DFT results

- ErInO3 in P63cm: r2SCAN+rVV10, averaged at 300 K mean hole effective mass mh* 2.41 m₀
- ZnZrN2(100) slab in I4_1/amd: DFT (r2SCAN) E_surf 1.22 J/m²